Relaxed structures from a DFT study of Zn on Ga's site next to interstitial H in Ga2O3 (C2/m)

They can include metastable forms and reference structures, such as a clean host or a free molecule. Learned potentials proposed many of the starting structures, and made any amorphous part.

A periodic cell (Ga67HO102Zn, charge +1, net moment 1 μB), relaxed in HSE06:
171
Lattice="-3.3664 -4.563 -11.2802 -1.3865 -12.168 5.6401 -10.8923 6.084 -5.6401" pbc="T T T"
Ga -13.556 1.5 -15.26
O -13.135 -4.555 -13.523
O -13.146 -1.543 -13.48
O -13.106 1.517 -13.483
Ga -10.177 -3.041 -12.954
Ga -10.215 0 -12.949
O -9.192 -4.561 -12.658
O -9.208 -1.51 -12.662
Ga -13.37 -6.066 -12.349
Ga -13.396 -3.063 -12.318
Ga -13.44 -0.003 -12.333
O -11.504 -6.109 -11.665
O -11.513 -3.023 -11.66
O -11.555 -0.003 -11.651
O -5.401 -4.561 -11.633
O -13.512 -4.575 -11.01
O -13.59 -7.604 -10.92
O -7.45 -6.09 -10.908
O -7.453 -3.037 -10.909
O -13.582 -1.519 -10.921
Ga -11.686 -4.566 -10.252
Ga -11.716 -10.646 -10.236
Ga -11.693 -7.606 -10.243
Ga -5.568 -6.087 -10.223
Ga -5.563 -3.047 -10.23
Ga -11.695 -1.525 -10.242
Ga -11.729 1.521 -10.234
O -9.788 -7.608 -9.909
O -3.657 -6.096 -9.907
O -9.786 -4.564 -9.918
O -9.796 -1.53 -9.91
O -9.82 1.518 -9.911
Ga -8.809 -9.13 -9.622
Ga -8.803 -6.085 -9.622
Ga -8.8 -3.046 -9.619
Ga -8.841 0 -9.617
O -12.06 -12.171 -9.083
O -12.064 -9.121 -9.082
O -5.891 -7.62 -9.056
O -12.049 -6.082 -9.088
O -5.903 -4.563 -9.069
O -12.053 -3.048 -9.087
O -5.886 -1.515 -9.072
O -12.057 -0.008 -9.08
O -12.054 3.042 -9.072
O -8.341 0.003 -7.857
O -8.352 -12.166 -7.847
O -8.357 -9.125 -7.844
O -8.352 -6.079 -7.847
O -8.345 -3.042 -7.845
Ga -5.496 -10.632 -7.298
Ga -11.611 -9.121 -7.305
Ga -5.473 -7.585 -7.281
Ga -11.609 -6.076 -7.305
Ga -5.453 -4.559 -7.293
Ga -11.597 -3.042 -7.308
Ga -5.448 -1.522 -7.287
Ga -11.592 -0.002 -7.306
Ga -11.59 3.038 -7.299
O -10.622 -10.643 -7.02
O -10.62 -7.601 -7.019
O -4.468 -6.083 -6.996
O -10.609 -4.562 -7.015
O -4.461 -3.042 -7.006
O -10.603 -1.521 -7.015
O -10.602 1.516 -7.008
O -10.598 4.555 -7.006
O -4.51 -12.162 -6.889
O -4.52 -9.123 -6.802
Ga -8.694 -13.692 -6.689
Ga -8.723 -10.647 -6.708
Ga -8.717 -7.591 -6.702
Ga -8.695 -4.559 -6.687
Ga -2.553 -3.047 -6.671
Ga -8.687 -1.52 -6.696
Ga -8.682 1.521 -6.695
O -6.806 -13.68 -6.002
O -6.83 -10.651 -6.001
O -12.947 -9.126 -6.001
O -6.83 -7.604 -6.007
O -12.928 -6.09 -5.981
O -6.801 -4.564 -6.001
O -6.798 -1.519 -6.005
O -6.788 1.522 -6.016
H -4.789 -12.184 -5.433
O -8.878 -12.162 -5.272
O -8.892 -9.132 -5.28
O -8.858 -6.085 -5.275
O -2.718 -4.562 -5.273
O -8.851 -3.039 -5.279
O -2.715 -1.515 -5.27
O -8.844 0.002 -5.294
O -8.848 3.034 -5.281
Ga -7.046 -12.174 -4.583
Ga -7.052 -9.12 -4.633
Ga -13.103 -7.601 -4.585
Ga -6.966 -6.075 -4.597
Ga -6.964 -3.039 -4.594
Ga -6.956 0 -4.6
Ga -6.959 3.041 -4.601
O -5.002 -12.226 -4.439
O -5.021 -9.08 -4.435
O -5.032 -15.223 -4.261
O -11.194 -7.6 -4.265
O -5.043 -6.064 -4.273
O -11.186 -4.56 -4.263
O -5.049 -3.027 -4.267
O -11.187 -1.521 -4.257
O -5.043 0.004 -4.278
O -11.194 1.519 -4.255
Ga -10.233 -9.127 -3.975
Ga -3.995 -7.53 -3.984
Ga -10.203 -6.082 -3.981
Ga -4.061 -4.538 -3.974
Ga -10.196 -3.042 -3.99
Ga -4.055 -1.511 -3.971
Ga -10.195 0 -4.018
Ga -10.192 3.033 -3.988
Ga -3.983 -13.758 -3.946
Zn -3.845 -10.629 -3.914
O -7.228 -10.637 -3.451
O -7.261 -7.619 -3.448
O -7.3 -4.561 -3.434
O -7.296 -1.517 -3.437
O -7.29 1.52 -3.443
O -3.597 -13.681 -2.185
O -9.732 -9.128 -2.213
O -3.612 -7.617 -2.213
O -9.737 -6.083 -2.207
O -3.588 -4.568 -2.203
O -9.764 -3.03 -2.205
O -3.588 -1.52 -2.199
O -3.591 1.524 -2.194
O -3.574 -10.646 -2.095
Ga -6.82 -10.644 -1.655
Ga -6.838 -7.602 -1.659
Ga -6.835 -4.562 -1.66
Ga -6.796 -1.526 -1.675
O -5.838 -12.17 -1.406
O -5.832 -9.119 -1.42
O -5.849 -6.084 -1.374
O -11.992 -4.561 -1.361
O -5.828 -3.053 -1.376
Ga -10.072 -7.606 -1.051
Ga -3.933 -12.157 -1.006
Ga -3.927 -9.133 -1.014
Ga -3.94 -6.083 -1.044
Ga -10.072 -4.563 -1.049
Ga -3.923 -3.044 -1.045
Ga -3.919 -0.001 -1.037
O -8.183 -7.608 -0.371
O -2.044 -6.088 -0.365
O -8.182 -4.564 -0.369
O -2.04 -3.046 -0.356
O -2.031 -9.108 -0.349
O -4.095 -10.64 0.413
O -4.096 -7.6 0.363
O -10.236 -6.087 0.36
O -4.09 -4.57 0.37
Ga -2.195 -7.604 1.029
Ga -2.204 -4.559 1.033
Ga -2.204 -10.65 1.056
O -6.43 -9.125 1.354
O -6.435 -6.084 1.371
Ga -5.45 -10.644 1.68
Ga -5.447 -7.605 1.657
O -2.542 -12.166 2.219
O -2.536 -9.11 2.205
O -2.517 -6.078 2.214
Ga -2.078 -12.176 3.989
Ga -2.109 -9.15 3.966

A periodic cell (Ga67HO102Zn), relaxed in HSE06:
171
Lattice="-3.3664 -4.563 -11.2802 -1.3865 -12.168 5.6401 -10.8923 6.084 -5.6401" pbc="T T T"
Ga -13.558 1.501 -15.251
O -13.095 -4.563 -13.527
O -13.107 -1.53 -13.483
O -13.104 1.517 -13.476
Ga -10.203 -3.04 -12.947
Ga -10.211 0.003 -12.942
O -9.206 -4.558 -12.659
O -9.218 -1.517 -12.656
Ga -13.377 -6.056 -12.344
Ga -13.439 -3.06 -12.324
Ga -13.442 -0.011 -12.321
O -11.51 -6.114 -11.66
O -11.534 -3.023 -11.652
O -5.405 -4.561 -11.634
O -11.551 0.006 -11.645
O -13.538 -4.578 -11.005
O -13.59 -7.61 -10.913
O -7.461 -6.082 -10.915
O -7.464 -3.041 -10.907
O -13.609 -1.515 -10.916
Ga -11.711 -10.647 -10.234
Ga -11.691 -7.607 -10.242
Ga -5.573 -6.086 -10.227
Ga -11.719 -4.564 -10.246
Ga -5.567 -3.046 -10.231
Ga -11.726 -1.525 -10.24
Ga -11.714 1.524 -10.234
O -9.785 -7.611 -9.912
O -3.658 -6.095 -9.906
O -9.803 -4.565 -9.919
O -9.811 -1.527 -9.91
O -9.801 1.531 -9.912
Ga -8.799 -9.131 -9.623
Ga -8.812 -6.082 -9.623
Ga -8.819 -3.045 -9.622
Ga -8.845 -0.002 -9.617
O -12.053 -12.167 -9.077
O -12.053 -9.123 -9.077
O -5.912 -7.606 -9.075
O -12.04 -6.091 -9.083
O -5.904 -4.561 -9.071
O -12.058 -3.047 -9.081
O -5.891 -1.519 -9.072
O -12.042 0.002 -9.08
O -12.047 3.045 -9.073
O -8.353 -0.003 -7.854
O -8.356 -12.169 -7.843
O -8.344 -9.126 -7.848
O -8.358 -6.077 -7.849
O -8.356 -3.042 -7.848
Ga -5.481 -10.622 -7.313
Ga -11.593 -9.123 -7.3
Ga -5.454 -7.601 -7.296
Ga -11.598 -6.083 -7.302
Ga -5.453 -4.563 -7.294
Ga -11.607 -3.043 -7.304
Ga -5.447 -1.522 -7.289
Ga -11.593 -0.001 -7.305
Ga -11.586 3.038 -7.3
O -10.606 -10.644 -7.014
O -4.466 -9.127 -7.035
O -10.602 -7.604 -7.013
O -4.464 -6.082 -7.008
O -10.612 -4.56 -7.012
O -4.461 -3.043 -7.007
O -10.61 -1.524 -7.009
O -10.599 1.517 -7.016
O -10.597 4.557 -7.001
O -4.508 -12.165 -6.894
Ga -8.702 -13.693 -6.689
Ga -8.696 -10.641 -6.693
Ga -8.688 -7.599 -6.691
Ga -8.697 -4.56 -6.687
Ga -2.55 -3.049 -6.666
Ga -8.693 -1.522 -6.693
Ga -8.682 1.519 -6.692
O -6.813 -13.692 -6.002
O -6.81 -10.67 -6.006
O -12.936 -9.125 -6.002
O -6.812 -7.585 -6.017
O -12.916 -6.099 -5.976
O -6.803 -4.553 -6.005
O -6.798 -1.521 -6.008
O -6.791 1.517 -6.011
H -4.797 -12.18 -5.428
O -8.883 -12.174 -5.274
O -8.841 -9.132 -5.278
O -8.857 -6.073 -5.28
O -2.712 -4.558 -5.271
O -8.855 -3.035 -5.278
O -2.708 -1.517 -5.269
O -8.847 -0.001 -5.292
O -8.847 3.037 -5.276
Ga -7.052 -12.169 -4.58
Ga -6.944 -9.114 -4.587
Ga -13.086 -7.602 -4.587
Ga -6.967 -6.079 -4.593
Ga -6.959 -3.041 -4.598
Ga -6.957 0.001 -4.6
Ga -6.958 3.042 -4.597
O -5.017 -12.236 -4.439
O -5.032 -15.222 -4.256
O -5.091 -9.07 -4.299
O -11.172 -7.608 -4.262
O -5.057 -6.064 -4.266
O -11.184 -4.56 -4.259
O -5.044 -3.035 -4.268
O -11.192 -1.518 -4.251
O -5.043 -0.001 -4.279
O -11.186 1.522 -4.287
Ga -10.182 -9.126 -3.98
Ga -4.083 -7.603 -3.986
Ga -10.194 -6.082 -3.977
Ga -4.058 -4.557 -3.977
Ga -10.198 -3.039 -3.985
Ga -4.052 -1.517 -3.976
Ga -10.197 0.003 -4.009
Ga -10.191 3.034 -3.978
Ga -3.986 -13.75 -3.942
Zn -3.946 -10.557 -3.925
O -7.288 -10.659 -3.435
O -7.337 -7.589 -3.431
O -7.309 -4.553 -3.434
O -7.291 -1.52 -3.441
O -7.291 1.52 -3.442
O -3.596 -13.684 -2.182
O -9.732 -9.128 -2.204
O -3.596 -7.603 -2.209
O -9.748 -6.076 -2.198
O -3.587 -4.564 -2.206
O -9.767 -3.029 -2.2
O -3.595 -1.518 -2.201
O -3.596 1.52 -2.192
O -3.558 -10.653 -2.097
Ga -6.823 -10.645 -1.66
Ga -6.842 -7.602 -1.667
Ga -6.835 -4.564 -1.664
Ga -6.806 -1.525 -1.674
O -5.836 -12.171 -1.405
O -5.855 -9.119 -1.364
O -5.85 -6.084 -1.373
O -11.997 -4.559 -1.356
O -5.833 -3.051 -1.378
Ga -3.934 -6.089 -1.056
Ga -3.926 -12.151 -1.012
Ga -3.932 -9.129 -1.043
Ga -10.07 -7.605 -1.045
Ga -10.077 -4.558 -1.041
Ga -3.925 -3.045 -1.048
Ga -3.931 -0.001 -1.036
O -8.184 -7.603 -0.363
O -2.042 -6.083 -0.367
O -8.181 -4.565 -0.368
O -2.041 -3.04 -0.365
O -2.033 -9.112 -0.342
O -4.092 -10.65 0.418
O -4.099 -7.605 0.363
O -10.237 -6.084 0.369
O -4.091 -4.567 0.362
Ga -2.205 -7.606 1.027
Ga -2.205 -4.56 1.04
Ga -2.205 -10.65 1.055
O -6.435 -9.127 1.378
O -6.43 -6.084 1.372
Ga -5.45 -10.648 1.678
Ga -5.444 -7.607 1.658
O -2.531 -12.171 2.22
O -2.538 -9.115 2.208
O -2.542 -6.091 2.198
Ga -2.078 -12.175 3.992
Ga -2.114 -9.147 3.969

A periodic cell (Ga67HO102Zn, charge +1, net moment 1 μB), relaxed in DD-r2SCAN (26.5% exact exchange):
171
Lattice="-3.3153 -4.5262 -11.2031 -1.3831 -12.0698 5.6015 -10.7797 6.0349 -5.6015" pbc="T T T"
Ga -13.397 1.488 -15.155
O -12.967 -4.522 -13.435
O -12.981 -1.526 -13.391
O -12.95 1.507 -13.391
Ga -10.069 -3.015 -12.865
Ga -10.104 0 -12.86
O -9.084 -4.522 -12.573
O -9.1 -1.498 -12.577
Ga -13.225 -6.018 -12.268
Ga -13.291 -0.003 -12.251
Ga -13.266 -3.039 -12.246
O -11.374 -6.06 -11.58
O -11.389 -3 -11.577
O -11.426 -0.004 -11.566
O -5.328 -4.523 -11.549
O -13.373 -4.539 -10.942
O -13.447 -7.542 -10.849
O -7.366 -6.038 -10.837
O -7.367 -3.01 -10.836
O -13.444 -1.511 -10.85
Ga -11.59 -10.559 -10.165
Ga -11.568 -7.542 -10.173
Ga -5.501 -6.038 -10.152
Ga -11.56 -4.528 -10.189
Ga -5.494 -3.022 -10.159
Ga -11.569 -1.517 -10.177
Ga -11.605 1.505 -10.163
O -9.682 -7.545 -9.836
O -3.608 -6.046 -9.836
O -9.679 -4.528 -9.846
O -9.69 -1.519 -9.839
O -9.716 1.502 -9.84
Ga -8.704 -9.055 -9.553
Ga -8.699 -6.036 -9.554
Ga -8.696 -3.022 -9.551
Ga -8.736 -0.002 -9.551
O -11.938 -12.072 -9.02
O -11.944 -9.046 -9.019
O -5.832 -7.556 -8.996
O -11.934 -6.03 -9.026
O -5.84 -4.526 -9.006
O -11.937 -3.026 -9.025
O -5.819 -1.501 -9.009
O -11.944 -0.014 -9.018
O -11.934 3.015 -9.008
O -8.251 -12.067 -7.79
O -8.256 -9.051 -7.788
O -8.248 -6.031 -7.792
O -8.243 -3.018 -7.791
O -8.239 0.001 -7.804
Ga -5.425 -10.538 -7.251
Ga -11.494 -9.046 -7.254
Ga -11.495 -6.027 -7.255
Ga -11.483 -3.019 -7.258
Ga -11.477 -0.004 -7.257
Ga -5.402 -7.535 -7.234
Ga -5.394 -4.525 -7.243
Ga -5.388 -1.511 -7.236
Ga -11.474 3.012 -7.248
O -10.508 -10.557 -6.974
O -10.506 -7.538 -6.975
O -4.412 -6.035 -6.951
O -10.495 -4.526 -6.97
O -4.405 -3.019 -6.96
O -10.489 -1.511 -6.972
O -10.488 1.502 -6.968
O -10.484 4.517 -6.96
O -4.45 -12.063 -6.849
O -4.45 -9.051 -6.794
Ga -8.626 -10.562 -6.66
Ga -8.62 -7.53 -6.655
Ga -8.6 -13.58 -6.639
Ga -8.6 -4.523 -6.64
Ga -2.516 -3.023 -6.624
Ga -8.592 -1.508 -6.65
Ga -8.587 1.507 -6.649
O -6.727 -13.566 -5.954
O -12.812 -9.053 -5.955
O -6.743 -7.554 -5.955
O -6.722 -4.53 -5.954
O -6.721 -1.508 -5.96
O -6.71 1.511 -5.971
O -6.743 -10.558 -5.95
O -12.792 -6.044 -5.931
H -4.731 -12.077 -5.387
O -8.753 0.002 -5.263
O -8.757 3.01 -5.25
O -8.786 -12.062 -5.239
O -8.809 -9.06 -5.248
O -8.765 -6.04 -5.243
O -2.687 -4.526 -5.24
O -8.76 -3.017 -5.247
O -2.684 -1.504 -5.235
Ga -6.967 -12.074 -4.551
Ga -6.996 -9.048 -4.597
Ga -12.974 -7.54 -4.552
Ga -6.89 -6.029 -4.566
Ga -6.892 -3.015 -4.563
Ga -6.885 0 -4.568
Ga -6.888 3.017 -4.57
O -4.946 -12.123 -4.401
O -4.971 -9.008 -4.312
O -4.978 -15.099 -4.228
O -11.084 -7.539 -4.232
O -4.986 -6.017 -4.234
O -11.073 -4.526 -4.23
O -4.998 -3 -4.234
O -11.074 -1.509 -4.224
O -4.992 0.006 -4.245
O -11.08 1.508 -4.229
Ga -10.093 -6.035 -3.953
Ga -10.088 -3.018 -3.962
Ga -10.086 0.001 -3.991
Ga -10.083 3.009 -3.96
Ga -3.933 -13.647 -3.916
Zn -3.763 -10.565 -3.871
Ga -10.132 -9.056 -3.946
Ga -3.92 -7.451 -3.935
Ga -4.011 -4.497 -3.945
Ga -4.006 -1.497 -3.941
O -7.168 -10.552 -3.424
O -7.201 -7.557 -3.421
O -7.231 -4.527 -3.41
O -7.229 -1.506 -3.413
O -7.224 1.509 -3.42
O -3.552 -13.57 -2.168
O -9.628 -9.056 -2.2
O -3.553 -7.551 -2.181
O -9.632 -6.036 -2.192
O -3.543 -4.53 -2.187
O -9.658 -3.009 -2.191
O -3.544 -1.506 -2.183
O -3.546 1.513 -2.175
O -3.519 -10.561 -2.065
Ga -6.735 -1.512 -1.663
Ga -6.757 -10.558 -1.643
Ga -6.776 -7.54 -1.647
Ga -6.772 -4.525 -1.648
O -5.777 -12.072 -1.397
O -5.768 -9.044 -1.424
O -5.788 -6.035 -1.366
O -11.874 -4.525 -1.353
O -5.77 -3.028 -1.368
Ga -3.892 -12.061 -0.991
Ga -3.885 -9.058 -0.995
Ga -9.973 -7.546 -1.043
Ga -3.898 -6.029 -1.026
Ga -9.974 -4.527 -1.041
Ga -3.883 -3.018 -1.036
Ga -3.88 0 -1.027
O -8.102 -7.547 -0.363
O -2.021 -6.036 -0.356
O -8.101 -4.528 -0.362
O -2.006 -9.035 -0.336
O -2.018 -3.02 -0.35
O -4.06 -10.553 0.412
O -4.062 -7.539 0.362
O -10.143 -6.038 0.354
O -4.056 -4.532 0.366
Ga -2.177 -7.542 1.027
Ga -2.185 -4.522 1.03
Ga -2.185 -10.564 1.052
O -6.374 -9.049 1.346
O -6.379 -6.034 1.366
Ga -5.395 -7.542 1.65
Ga -5.398 -10.557 1.673
O -2.531 -12.069 2.207
O -2.522 -9.037 2.193
O -2.51 -6.031 2.198
Ga -2.099 -9.075 3.941
Ga -2.07 -12.079 3.963

A periodic cell (Ga67HO102Zn), relaxed in DD-r2SCAN (26.5% exact exchange):
171
Lattice="-3.3153 -4.5262 -11.2031 -1.3831 -12.0698 5.6015 -10.7797 6.0349 -5.6015" pbc="T T T"
Ga -13.4 1.489 -15.146
O -12.94 -4.527 -13.434
O -12.952 -1.517 -13.391
O -12.95 1.506 -13.384
Ga -10.091 -3.016 -12.858
Ga -10.098 0.002 -12.853
O -9.096 -4.521 -12.574
O -9.108 -1.505 -12.572
Ga -13.233 -6.009 -12.259
Ga -13.29 -3.036 -12.238
Ga -13.293 -0.011 -12.236
O -11.381 -6.065 -11.575
O -11.404 -3 -11.568
O -11.42 0.005 -11.561
O -5.332 -4.525 -11.55
O -13.396 -4.542 -10.932
O -13.448 -7.547 -10.843
O -7.375 -6.033 -10.842
O -7.377 -3.016 -10.835
O -13.464 -1.504 -10.844
Ga -11.586 -10.561 -10.164
Ga -11.565 -7.545 -10.173
Ga -5.505 -6.037 -10.156
Ga -11.594 -4.528 -10.176
Ga -5.498 -3.021 -10.16
Ga -11.6 -1.514 -10.169
Ga -11.588 1.511 -10.163
O -9.678 -7.551 -9.84
O -3.609 -6.045 -9.835
O -9.697 -4.529 -9.848
O -9.704 -1.516 -9.839
O -9.694 1.518 -9.841
Ga -8.696 -9.058 -9.556
Ga -8.708 -6.034 -9.556
Ga -8.716 -3.022 -9.555
Ga -8.741 -0.003 -9.55
O -11.932 -12.069 -9.014
O -11.934 -9.049 -9.014
O -5.849 -7.545 -9.011
O -11.92 -6.043 -9.02
O -5.84 -4.524 -9.007
O -11.938 -3.023 -9.018
O -5.827 -1.507 -9.008
O -11.922 0.001 -9.016
O -11.926 3.02 -9.009
O -8.256 -12.071 -7.789
O -8.244 -9.054 -7.793
O -8.258 -6.028 -7.795
O -8.256 -3.018 -7.795
O -8.253 -0.005 -7.8
Ga -5.421 -10.537 -7.262
Ga -11.478 -9.049 -7.25
Ga -11.483 -6.034 -7.251
Ga -11.491 -3.02 -7.254
Ga -11.476 -0.002 -7.254
Ga -5.395 -7.54 -7.245
Ga -5.394 -4.526 -7.243
Ga -5.388 -1.51 -7.238
Ga -11.469 3.013 -7.248
O -10.493 -10.559 -6.969
O -4.41 -9.053 -6.988
O -10.489 -7.543 -6.967
O -4.408 -6.033 -6.962
O -10.499 -4.524 -6.966
O -4.405 -3.018 -6.96
O -10.496 -1.513 -6.964
O -10.485 1.504 -6.97
O -10.484 4.519 -6.954
O -4.449 -12.067 -6.855
Ga -8.607 -13.583 -6.641
Ga -8.602 -10.556 -6.646
Ga -8.594 -7.539 -6.644
Ga -8.603 -4.525 -6.641
Ga -2.514 -3.024 -6.618
Ga -8.598 -1.511 -6.646
Ga -8.587 1.506 -6.645
O -6.735 -13.58 -5.956
O -6.733 -10.586 -5.959
O -12.802 -9.052 -5.956
O -6.736 -7.525 -5.971
O -6.726 -4.518 -5.959
O -6.722 -1.509 -5.963
O -6.714 1.504 -5.966
O -12.782 -6.051 -5.929
H -4.744 -12.077 -5.381
O -8.757 -0.002 -5.259
O -8.793 -12.076 -5.241
O -8.752 -9.059 -5.245
O -8.768 -6.025 -5.247
O -2.681 -4.522 -5.238
O -8.765 -3.011 -5.245
O -2.677 -1.506 -5.235
O -8.757 3.012 -5.243
Ga -6.874 -9.042 -4.555
Ga -12.957 -7.542 -4.554
Ga -6.896 -6.031 -4.562
Ga -6.888 -3.017 -4.566
Ga -6.886 0 -4.568
Ga -6.887 3.017 -4.566
Ga -6.977 -12.07 -4.548
O -4.965 -12.135 -4.401
O -5.038 -8.998 -4.264
O -11.076 1.51 -4.253
O -4.979 -15.096 -4.223
O -11.062 -7.547 -4.229
O -5.004 -6.017 -4.233
O -11.073 -4.524 -4.226
O -4.992 -3.012 -4.235
O -11.081 -1.506 -4.218
O -4.991 -0.002 -4.246
Ga -10.075 -9.053 -3.952
Ga -4.031 -7.544 -3.957
Ga -10.091 -3.015 -3.956
Ga -10.089 0.003 -3.98
Ga -3.936 -13.637 -3.912
Zn -3.895 -10.472 -3.894
Ga -10.086 -6.033 -3.949
Ga -4.009 -4.522 -3.948
Ga -4.003 -1.506 -3.946
Ga -10.084 3.01 -3.949
O -7.222 -10.573 -3.41
O -7.271 -7.529 -3.407
O -7.242 -4.518 -3.41
O -7.225 -1.509 -3.416
O -7.225 1.507 -3.418
O -3.549 -13.574 -2.164
O -9.628 -9.055 -2.188
O -3.55 -7.542 -2.192
O -9.645 -6.028 -2.183
O -3.542 -4.527 -2.19
O -9.663 -3.005 -2.185
O -3.55 -1.506 -2.185
O -3.551 1.507 -2.177
O -3.509 -10.568 -2.08
Ga -6.78 -7.541 -1.655
Ga -6.773 -4.527 -1.652
Ga -6.745 -1.513 -1.661
Ga -6.76 -10.559 -1.648
O -5.776 -12.073 -1.398
O -5.794 -9.045 -1.356
O -5.791 -6.035 -1.365
O -5.774 -3.027 -1.37
O -11.88 -4.523 -1.348
Ga -3.885 -12.054 -1.002
Ga -3.892 -9.055 -1.034
Ga -9.972 -7.545 -1.037
Ga -3.894 -6.04 -1.047
Ga -9.979 -4.522 -1.034
Ga -3.885 -3.021 -1.039
Ga -3.891 -0.001 -1.027
O -8.104 -7.542 -0.356
O -2.02 -6.034 -0.359
O -8.102 -4.528 -0.361
O -2.02 -3.015 -0.358
O -2.011 -9.038 -0.334
O -4.057 -10.564 0.412
O -4.064 -7.544 0.358
O -10.145 -6.035 0.363
O -4.056 -4.53 0.357
Ga -2.188 -10.564 1.049
Ga -2.188 -7.544 1.022
Ga -2.188 -4.524 1.034
O -6.379 -9.053 1.372
O -6.375 -6.035 1.366
Ga -5.391 -7.546 1.648
Ga -5.398 -10.562 1.668
O -2.52 -12.073 2.207
O -2.526 -9.042 2.195
O -2.53 -6.041 2.184
Ga -2.105 -9.073 3.943
Ga -2.07 -12.078 3.966

A periodic cell (Ga67HO102Zn, charge +1, net moment 1 μB), relaxed in r2SCAN:
171
Lattice="-3.3555 -4.5596 -11.2827 -1.3864 -12.1589 5.6413 -10.8701 6.0794 -5.6413" pbc="T T T"
Ga -13.52 1.502 -15.257
O -13.083 -4.553 -13.519
O -13.092 -1.538 -13.481
O -13.058 1.516 -13.483
Ga -10.161 -3.038 -12.955
Ga -10.195 0 -12.95
O -9.169 -4.557 -12.665
O -9.184 -1.51 -12.669
Ga -13.345 -6.063 -12.345
Ga -13.367 -3.058 -12.316
Ga -13.411 -0.003 -12.331
O -11.48 -6.102 -11.657
O -11.488 -3.024 -11.651
O -5.383 -4.558 -11.63
O -11.525 -0.003 -11.643
O -13.504 -4.571 -11.005
O -13.564 -7.597 -10.927
O -7.437 -6.084 -10.916
O -7.439 -3.036 -10.917
O -13.565 -1.522 -10.926
Ga -11.69 -10.639 -10.235
Ga -11.667 -7.601 -10.242
Ga -5.555 -6.08 -10.227
Ga -11.671 -4.565 -10.248
Ga -5.549 -3.044 -10.231
Ga -11.677 -1.524 -10.239
Ga -11.701 1.52 -10.234
O -9.767 -7.603 -9.905
O -3.648 -6.09 -9.902
O -9.769 -4.562 -9.913
O -9.778 -1.529 -9.907
O -9.795 1.52 -9.906
Ga -8.781 -9.124 -9.619
Ga -8.779 -6.081 -9.619
Ga -8.778 -3.045 -9.618
Ga -8.816 -0.001 -9.614
O -12.049 -12.162 -9.081
O -12.054 -9.115 -9.081
O -5.901 -7.611 -9.064
O -12.037 -6.082 -9.087
O -5.904 -4.559 -9.071
O -12.044 -3.046 -9.086
O -5.89 -1.516 -9.071
O -12.044 -0.007 -9.079
O -12.045 3.039 -9.072
O -8.307 0.001 -7.855
O -8.314 -12.156 -7.846
O -8.315 -9.12 -7.843
O -8.313 -6.077 -7.846
O -8.309 -3.04 -7.846
Ga -5.492 -10.63 -7.31
Ga -11.588 -9.115 -7.306
Ga -5.467 -7.574 -7.292
Ga -11.585 -6.074 -7.308
Ga -5.445 -4.553 -7.297
Ga -11.575 -3.041 -7.311
Ga -5.439 -1.52 -7.29
Ga -11.57 -0.003 -7.309
Ga -11.57 3.035 -7.302
O -10.594 -10.636 -7.022
O -10.591 -7.597 -7.022
O -4.455 -6.077 -7.005
O -10.582 -4.56 -7.019
O -4.447 -3.038 -7.011
O -10.578 -1.522 -7.016
O -10.578 1.515 -7.008
O -10.573 4.551 -7.01
O -4.497 -12.155 -6.894
O -4.494 -9.117 -6.876
Ga -8.673 -13.682 -6.689
Ga -8.698 -10.638 -6.701
Ga -8.691 -7.589 -6.697
Ga -8.673 -4.557 -6.688
Ga -2.543 -3.046 -6.671
Ga -8.666 -1.52 -6.696
Ga -8.662 1.519 -6.694
O -6.787 -13.673 -5.996
O -6.804 -10.647 -5.994
O -12.915 -9.12 -5.994
O -6.803 -7.596 -6
O -12.896 -6.086 -5.976
O -6.782 -4.558 -5.995
O -6.778 -1.517 -5.999
O -6.77 1.52 -6.007
H -4.779 -12.168 -5.43
O -8.862 -12.155 -5.278
O -8.86 -9.125 -5.284
O -8.84 -6.08 -5.281
O -2.712 -4.561 -5.278
O -8.835 -3.035 -5.285
O -2.709 -1.515 -5.276
O -8.829 0.002 -5.297
O -8.832 3.032 -5.285
Ga -7.03 -12.166 -4.58
Ga -7.005 -9.114 -4.619
Ga -13.075 -7.597 -4.584
Ga -6.953 -6.068 -4.595
Ga -6.949 -3.036 -4.593
Ga -6.942 0 -4.597
Ga -6.945 3.039 -4.597
O -4.995 -12.21 -4.43
O -5.03 -9.078 -4.402
O -5.021 -15.207 -4.255
O -11.168 -7.597 -4.26
O -5.038 -6.062 -4.265
O -11.164 -4.557 -4.258
O -5.038 -3.028 -4.261
O -5.032 0.003 -4.277
O -11.168 -1.519 -4.244
O -11.175 1.519 -4.243
Ga -10.194 -9.12 -3.973
Ga -4.01 -7.55 -3.983
Ga -10.175 -6.078 -3.977
Ga -4.046 -4.542 -3.971
Ga -10.169 -3.04 -3.985
Ga -4.04 -1.513 -3.968
Ga -10.169 0 -4.011
Ga -10.166 3.033 -3.982
Ga -3.968 -13.739 -3.94
Zn -3.878 -10.577 -3.916
O -7.246 -10.635 -3.446
O -7.279 -7.606 -3.442
O -7.305 -4.555 -3.432
O -7.299 -1.516 -3.435
O -7.292 1.519 -3.44
O -3.57 -13.671 -2.182
O -9.694 -9.122 -2.21
O -3.583 -7.609 -2.212
O -9.7 -6.079 -2.205
O -3.563 -4.563 -2.202
O -9.728 -3.029 -2.203
O -3.564 -1.518 -2.198
O -3.565 1.522 -2.195
O -3.538 -10.64 -2.105
Ga -6.815 -10.638 -1.656
Ga -6.832 -7.595 -1.66
Ga -6.827 -4.558 -1.662
Ga -6.791 -1.523 -1.674
O -5.82 -12.16 -1.419
O -5.82 -9.113 -1.425
O -5.835 -6.08 -1.377
O -11.967 -4.56 -1.365
O -5.817 -3.049 -1.379
Ga -3.921 -12.15 -1.009
Ga -3.917 -9.124 -1.019
Ga -10.051 -7.601 -1.048
Ga -3.93 -6.079 -1.047
Ga -10.052 -4.56 -1.047
Ga -3.915 -3.041 -1.046
Ga -3.911 -0.001 -1.037
O -8.164 -7.603 -0.36
O -2.036 -6.084 -0.359
O -8.163 -4.561 -0.36
O -2.032 -3.043 -0.35
O -2.023 -9.104 -0.343
O -4.089 -10.633 0.4
O -4.092 -7.596 0.357
O -10.221 -6.082 0.357
O -4.087 -4.567 0.364
Ga -2.194 -7.6 1.029
Ga -2.203 -4.556 1.033
Ga -2.199 -10.643 1.056
O -6.418 -9.118 1.358
O -6.425 -6.08 1.378
Ga -5.433 -10.638 1.681
Ga -5.431 -7.599 1.663
O -2.553 -12.158 2.219
O -2.549 -9.105 2.205
O -2.539 -6.077 2.208
Ga -2.08 -12.169 3.987
Ga -2.113 -9.147 3.964
